crystal, symmetry, theory, remark, LiZnPTe4–LiZnPSe4 mixing energy (I-4 endmembers as reference) [meV/atom]
LiZnPTe3Se, #1, rev-vdW-DF2, doubtful: the cell and its end members may not have kept one structure, 1.075